Computed values

| Compound | Symmetry | Case | Method | Remark | Result |
|---|---|---|---|---|---|
| low-density a-InGaZnO<sub>4</sub> (ρ = 4.75 g/cm³) | - | Zn atom (bonded to 2 O; to 3 O without the defect; 1.61 Å from the defect) at an O vacancy (charge 0; the missing O was bonded to 2 In and 1 Zn; nearest metals Zn at 1.6 Å, In at 1.9 Å, In at 2.5 Å, Ga at 3.0 Å and Ga at 3.5 Å) | LAK on r²SCAN geometries | such values missed their lab check; a learned potential made the glass | ⁶⁷Zn quadrupolar coupling constant C_Q 45.6 MHz |
| missing N atom near the interface of an Al<sub>2</sub>O<sub>3</sub> film on GaN(0001) | - | 1.5-Å depth in GaN relative to interface 1, (0001) (Ga-polar) GaN face adjoining Al<sub>2</sub>O<sub>3</sub>, bonded to 4 Ga atoms | HISS | one site in one model; one charge is only metastable; the defect moves or rebonds away from this site; includes a wider rearrangement of the stack; the same calculation in HSE06 missed its lab check | (+1/0) charge transition level above the VBM of GaN 4.55 eV |
| the gas-phase dissociative ionization e⁻ + IrCl(CO) → IrCl + CO⁺ + 2 e⁻ | - | - | CCSD(T)//ωB97X-D3(BJ) | not checked against measurements | thermodynamic threshold (T = 0 K) 16.54 eV |
| polar orthorhombic (Pca21) ZrO2 with Ca on 3.12% of the cation sites and compensating vacancies on 1.56% of the O sites | - | (001) film at -3% biaxial strain, one quasi-random Zr31CaO63 cell | r²SCAN+rVV10 | - | average Bader charge of Ca 1.57 e; average Bader charge of Zr 2.68 e; average Bader charge of O -1.34 e |
| gold | Fm-3m | substitutional Sn | r2SCAN meta-GGA | - | Ω<sub>rel</sub> (supercell size: 216 sites) 5.1 Å³; shortest defect–Au distance 2.94 Å; Bader charge on the Sn point-defect atom 0.90 e |
| InMe3 adsorbed on a free sheet of graphene | - | undissociated, 0.77 molecules/nm² | r²SCAN+rVV10 | - | min. nonbonded d(In···C), In in adsorbate, C in surface 3.17 Å |
| a-Ga-Zn-O (cation ratio Ga:Zn = 1:5) | - | Zn atom (neighbours O at 1.92, 1.97 and 2.00 Å; H at 1.67 Å; nearest metal Zn at 2.97 Å; 1.67 Å from the defect) at an O vacancy holding one H (charge +1; as H on metal; the missing O was bonded to 4 Zn; nearest metals Zn at 1.7 Å, Zn at 2.1 Å, Zn at 2.8 Å, Zn at 3.2 Å and Zn at 3.6 Å) | r2SCAN meta-GGA | such values missed their lab check; a learned potential made the glass; includes a lasting rearrangement of the glass | ⁶⁷Zn quadrupolar coupling constant C_Q 11.0 MHz; η<sub>Q</sub> 0.67 |
| a-In-Ga-O (cation ratio In:Ga = 2:1) | - | O atom (bonded to 2 In and 1 Ga; 3.85 Å from the defect) at interstitial H (charge -1; as a hydroxyl; nearest metals Ga at 2.3 Å, In at 2.6 Å, Ga at 2.7 Å, In at 3.0 Å and Ga at 3.5 Å) | r2SCAN meta-GGA | such values missed their lab check; a learned potential made the glass; it may ionize in a larger cell; metals trap two of the electrons, and in HSE06 such forms are almost never as stable as charge +1; includes a lasting rearrangement of the glass | ¹⁷O NMR quadrupolar coupling parameter C_Q 5.44 MHz; η<sub>Q</sub> 0.86 |
| Sn-doped polar orthorhombic HfO<sub>2</sub> (Pca2₁) with Sn on 3.12% of cation sites | - | mechanically free, single Hf<sub>31</sub>SnO<sub>64</sub> SQS, monodomain, long axis as 1, polarization as 3, sign of P taken from the fluorite reference | DFT-LDA | not checked against measurements | d<sub>33</sub> -2.6 pm/V; d<sub>31</sub> -1.8 pm/V; d<sub>32</sub> -1.7 pm/V; d<sub>15</sub> -1.9 pm/V; d<sub>24</sub> 7.0 pm/V; effective piezoelectric coefficient d33,f of a clamped film along c -3.80 pm/V |
| unfunctionalized Cu<sub>2</sub>O(111) | - | ordered monolayer of C6H6O (R-OH → RO* + H*, R = phenyl, H* on a surface anion), 3.23 molecules/nm², 1 per cell | rev-vdW-DF2 | a non-stoichiometric surface may be more stable; includes a rearrangement of the surface | average number of bonds anchoring the adsorbate to the surface 1 per molecule; O(molecule)–Cu(surface) bond length 1.83 Å |
| reaction AsHI(g) + e⁻ → AsH⁺(g) + I⁻(g) + e⁻ | - | - | PBE0-D3(BJ)//ωB97X-D3(BJ) | not checked against measurements | thermodynamic threshold (T = 0 K) 8.82 eV |
| atomic F adsorbed on α-cristobalite SiO2(101) with 4.9 Si-CH3 per nm² | - | coverage 0.61 per nm², reacted: on 1 Si, CH3 came loose from the slab, and in the surface 1 Si-C bond opened | r²SCAN+rVV10 | not checked against measurements; other products may be lower | adsorption energy with surface reaction, referenced to the gas-phase molecule (exothermic negative) -3.20 eV |